Within HSE06 on r2SCAN geometries, an O atom (bonded to 2 In and 1 Zn; 2.72 Å from the defect) at interstitial H (charge -1; as H on metal; nearest metals Zn at 1.6 Å, In at 1.9 Å, In at 2.9 Å, Zn at 3.1 Å and In at 3.5 Å) in amorphous indium-zinc oxide (5:1 In:Zn) (remark: such values missed their lab check; a learned potential made the glass; usually not the lowest form at this charge) is found to have a ¹⁷O QCC (C_Q) of 5.50 MHz.
Within RPBE on rescaled rev-vdW-DF2 geometries, outward diffusion of H at the Ni/Si-terminated NiSi(111) surface (axes b < a < c, the most weakly bound atom of an adsorbed layer of 10.4 H atoms/nm² (8 per cell), with the others left on the surface, from its most stable site up to 2.15 Å deep to that on the surface) (remark: not checked against measurements) is found to have a ZPE-uncorrected overall barrier of 0.09 eV.
Within r2SCAN on r2SCAN+rVV10 geometries, a surface Al atom (bonded to 5 O, and to N of the adsorbate; 1.9 Å below the adsorbate-free surface's top heavy atom) beside intact adsorbed benzotriazole on non-crystalline Al<sub>2</sub>O<sub>3</sub> carrying 7.2 OH per nm² of surface (areal coverage of 0.90 per square nanometer) (remark: one small patch, and a learned potential made the glass; the surface is metastable, as it has a lower form) is found to have a net Bader charge of the aluminum atom in the ground state of 2.52 e and an atoms-in-molecules (AIM) charge on Al with the core vacancy present and its charge counted of 2.94 e.
wurtzite-type AlN with magnesium substituted on 12.5% and zirconium on 12.5% of the cation sites (fully relaxed, one Al<sub>36</sub>Mg<sub>6</sub>Zr<sub>6</sub>N<sub>48</sub> SQS, uniform switching through the layered hexagonal (P6_3/mmc) structure) was studied in r2SCAN+rVV10, where its volume per cation site (TS) equals 21.29 Å³, its c/a (TS) equals 1.294 and its calculated E<sub>gap</sub> (at the transition state) equals 1.82 eV.
Within RPBE//rev-vdW-DF2, SiClI<sub>2</sub>(a) → SiI<sub>2</sub>(a) + Cl(a) on the Si-terminated (110) face of Mo<sub>3</sub>Si is found to have an intrinsic activation energy of the surface step, from the adsorbed reactant of 0.62 eV.
Within ωB97M-V/C-PCM//B3LYP-D4, the aqueous cleavage of the Si-Si bond of SiH3-SiH3 (a cluster model of silicon) by HF with acetic acid (with 3 extra waters treated explicitly, 1 mol L⁻¹ preassembled etchant, direct pathway involving no adduct) (remark: this method missed its lab check) is found to have a ΔG‡ at 25 °C (maximum rise in G from the reactants or any prior minimum) of 109.4 kJ mol⁻¹ and a log10 k (Eyring, per bond, k in s⁻¹, 25 °C, 1 M preassociated etchant) of -6.4.
Within ωB97X-D3(BJ), gaseous Ru(CO)(PMe3) (name: carbonyl(trimethylphosphine)ruthenium) (remark: a ground state's spin is unsure) is found to have a Ru partial atomic charge (Hirshfeld) of 0.04 e, a Hirshfeld charge on the CO ligand of -0.23 e and a Hirshfeld charge on the trimethylphosphine ligand of 0.19 e.
Within r2SCAN ΔSCF on HSE06 geometries, a Zn atom (bonded to 5 O at 2.03 to 2.21 Å; 6.7 Å into the amorphous InGaZnO4 from the interface) in a stack of bilayer model 2 of a-SiO<sub>2</sub> on top of a-InGaZnO<sub>4</sub> (remark: atoms' shifts narrowly missed their lab check; one small model of the interface) is found to have a Zn 2p CLS vs. mean BE inside a-InGaZnO<sub>4</sub> of 0.07 eV.